r2SCAN+D3(BJ) run on Ge2STe3 (Cm), +1.6% biaxial strain in the (001) plane, other dimensions held (remark: doubtful: a control may not isolate what it is meant to, or may not be quite as described) finished: energy relative to the unstrained cell = 2.784 meV/atom, mean in-plane stress, positive in tension = 0.805 GPa